HISS gives an Au2Zr(100) slab (I4/mmm) (3.5 Å slab) (remark: doubtful: it includes the strain energy of another functional's geometry) a surface energy of 1.82 J/m2.
HLE16 predicts that an AsCaMgSbSr(100) slab (Cmc2_1) (4.5 Å slab) has an electron affinity of 2.85 eV.
HSE06 predicts that a C2HfTi2(11-20) slab (R-3m) (9.4 Å slab) (remark: doubtful: it includes the strain energy of another functional's geometry) has a surface energy of 2.97 J/m2.
rev-vdW-DF2 predicts that ordered SnS0.5Se1.5 (Pmn2_1) has a calculated band gap of 0.35 eV.
PBEsol gives a Sn dopant on a Cu site (SnCu) in CaCuO2 (P4/mmm) (with 8.33% tin) a density of states within about 0.4 eV of the Fermi level of 0.146 states/eV per atom.
HSE06 predicts that CoTa8 (I4/mmm) has a volume of 17.1 Å³/atom.
PBEsol gives BaHfN4W (P2_1/m) a formation energy of -1.01 eV/atom.
PBEsol predicts that GeSe3Sr (C2/m) has a lowest optical phonon at the zone centre (negative if imaginary) of 45.18 cm⁻¹.
PBEsol gives AuPt2Zn3 (P4/mmm) a density of states within about 0.2 eV of the Fermi level of 0.258 states/eV per atom, a shear modulus (Hill average) of 47.83 GPa, a Young's modulus (Hill average) of 131.6 GPa, an elastic constant C11 of 250.8 GPa, an elastic constant C12 of 132.5 GPa and an elastic constant C13 of 157.0 GPa.
PBEsol+D4 gives the (001) surface of NpS (Fm-3m) (10.8 Å film) a density of states within about 0.2 eV of the Fermi level of 3.376 states/eV per atom, a spin polarisation near the Fermi level of 82.72 % and a largest spin moment on one atom of 3.412 μB.
PBEsol predicts that a thin (311)-oriented layer of Ag (thickness of about 10 Å, with substitution of the outermost Ag by Al) has a mean distance to the nearest neighbour of 2.657 Å, a height between the outermost atoms of 7.654 Å and a distance from a replaced site to the nearest atom of the rest of the film of 2.602 Å.
HSE06 gives a neutral Tl interstitial in FrTl2In (P21/m) (32-atom cell, from the pure elements) (remark: doubtful: it includes the strain energy of another functional's geometry) a formation energy of 1.50 eV.